First-principles data

a learned potential, on a structure that it relaxed and DFT didn't gives Hf₈CoSi₃ in P422 (partner: Cu(111), face: (1 1 0)) a work of adhesion to Cu(111) by a learned potential, on a structure that it relaxed and DFT didn't of 3.53 J/m².